Computed values

In3GaAs2Sb2 (C2/m), (100) surface, 13.4 Å film / PBEsol / work function φ: 4.03 eV
Y$_{2}$ScCu$_{3}$(110) slab (P4/mmm, #123), 9.5 Å film / HSE06 / work function φ: 3.28 eV
SrNiCu$_{2}$(11-20) slab (R-3m, #166), 8.2 Å film / HSE06 / work function φ: 3.21 eV
MgZr$_{5}$Zn$_{4}$(101) slab (P4/mmm, #123), 13.0 Å film / r²SCAN+SOC / work function φ: 3.89 eV
TiGe(001) slab (Cmcm, #63), 5.5 Å film / r²SCAN+SOC / work function φ: 4.06 eV
CuGePSe(11-20) slab (R3m, #160), 5.8 Å film / LDA / work function φ: 5.37 eV
TaNbPd(100) slab (P4/nmm, #129), 4.9 Å film / WC / work function φ: 3.66 eV
BaRhPd2Ga4 (R-3m), (11-20) surface, 10.6 Å film / GAM / work function φ: 3.59 eV
dinickel silicide(100) slab (P4/nmm, #129), 8.5 Å film / LDA / work function φ: 5.04 eV; vs experimental value: Ni2Si (Pnma): work function = 4.94 eV
Au3Ag4 (C2/m), (100) surface, 12.3 Å film / HISS / work function φ: 4.62 eV
Ta3Ni2 (I4/mmm), (110) surface, 4.5 Å film / LDA / work function φ: 4.80 eV
CuAu$_{5}$Sn$_{4}$(110) slab (I4, #79), 5.9 Å film / r2SCAN / work function φ: 4.38 eV
ScHf$_{2}$Zn$_{9}$(100) slab (C2/m, #12), 4.2 Å film / LDA / work function φ: 3.91 eV
Zr$_{2}$TiIr$_{2}$In$_{3}$(010) slab (Amm2, #38), 19.3 Å film / MS-B86bl / work function φ: 3.69 eV
Pt$_{2}$GeSi(100) slab (Pmma, #51), 7.3 Å film / PBEsol / work function φ: 5.03 eV
V2PtSi2 (P4/mbm), (100) surface, 9.3 Å film / r2SCAN / work function φ: 4.14 eV
TiRuCoGe (F-43m), (110) surface, 6.3 Å film / HSE06 (remark: doubtful) / work function φ: 4.12 eV
LaFeGe$_{3}$(100) slab (I4mm, #107), 8.6 Å film / AM05 / work function φ: 3.66 eV
MgIr$_{2}$O$_{6}$(001) slab (P4$_{2}$/mnm, #136), 13.9 Å film / HSE06 / work function φ: 6.38 eV
Ca$_{5}$Pd$_{4}$Ag(101) slab (P4/mmm, #123), 13.7 Å film / r²SCAN+SOC / work function φ: 3.38 eV
ScPt$_{2}$Zn(100) slab (I-4m2, #119), 5.7 Å film / r2SCAN / work function φ: 4.42 eV
MgYPd (Pnma), (001) surface, 8.6 Å film / PBEsol / work function φ: 3.14 eV
TiHfNbC$_{3}$(110) slab (I4mm, #107), 6.7 Å film / PBEsol / work function φ: 3.83 eV
ScNiC$_{2}$(100) slab (P4/nmm, #129), 8.3 Å film / r2SCAN / work function φ: 3.73 eV
Nb$_{2}$WMo(110) slab (P4/mmm, #123), 9.0 Å film / PBEsol / work function φ: 4.60 eV
Pd$_{2}$Au$_{5}$Ag$_{2}$(001) slab (C2/m, #12), 8.1 Å film / HSE06 / work function φ: 4.73 eV
AgSnSb(110) slab (F-43m, #216), 11.9 Å film / HSE06 (remark: doubtful) / work function φ: 4.32 eV
NbPdSi(010) slab (Pnma, #62), 7.5 Å film / HSE06 / work function φ: 4.33 eV
Mo2VO6 (P42/mnm), (001) surface, 16.6 Å film / PBEsol / work function φ: 4.00 eV
germanium monophosphide (P-3m1, #164), nanosheet, 3 layers / rev-vdW-DF2 / work function φ: 4.81 eV
Co2ZnAl3 (P4/mmm), (101) surface, 5.5 Å film / PBEsol+SOC / work function φ: 4.19 eV
BaNi$_{2}$Si(100) slab (Pmmn, #59), 10.0 Å film / TM / work function φ: 2.66 eV